Simulation summary

TiTa₂NbC₄ (titanium tantalum niobium carbide) (C2/m) (+2% uniaxial deformation along [100], cell otherwise fixed) was studied in r2SCAN, where its average nearest-neighbor distance equals 2.211 Å, its minimum first-shell coordination distance d_min of C equals 2.199 Å and its longest center-to-vertex distance in the C coordination polyhedron equals 2.256 Å. Within PBE+D3(BJ), Pt₃S₂Se₄ (C2/m) (under biaxial strain of -0.8% in the (001) plane) is found to have a longest center-to-vertex distance in the S coordination polyhedron of 2.406 Å and a relative change in the (001) interplanar spacing of 1.468 %. HfSe₃TeZr (P3m1) (+1% biaxial strain parallel to (0001), zero out-of-plane strain) was studied in r2SCAN+rVV10, where its density of states within about 0.2 eV of the Fermi energy equals 0.113 states/eV per atom. Within LDA, Al₂AsP (R3m) (under biaxial strain of +1.2% in the (0001) plane) is found to have a strain-induced change in total energy of 3.328 meV atom⁻¹ and an average in-plane normal stress (+ tensile, − compressive) of 2.075 GPa. langasite-type Ba₃Ga₃O₁₄Si₂Ta was studied in LAK (remark: doubtful: it includes the strain energy of another functional's geometry), where its enthalpy of formation equals -2.98 eV atom⁻¹. RuPdNiSi₆ (ruthenium palladium nickel silicide) (Imm2) was studied in r2SCAN+rVV10, where its density of states within about 0.2 eV of the Fermi energy equals 0.227 states/eV per atom. CP₂V₄ (P6̄2m) (-1.5% [112̄0] uniaxial strain) was studied in PET-OMAD-S (machine-learned potential), where its atomic volume equals 11.4 Å³/atom. Within PBE+D3, GeO₈SiSn₂ (Pmmm) is found to have a calculated minimum direct band gap of 0.943 eV. SrMg₂N₂ (strontium magnesium nitride) (P4mm) (-1% [100] uniaxial strain) was studied in SevenNet-l3i5 (machine-learned potential), where its atomic volume equals 16.7 Å³/atom. the W-Mo compound WMo₅ (C2/m) was studied in EAM (force field), where its atomic volume equals 15.7 Å³/atom. Within PBEsol, the Rh-Co compound RhCo (R3̄m) (at a pressure of 8 GPa) is found to have a calculated VBM–CBM gap of 0.00 eV. AuAgSn3 (C2) (+2.4% shear strain between [001] and [010]) was studied in r2SCAN+rVV10, where its density of states within about 0.2 eV of the Fermi energy equals 0.351 states/eV per atom.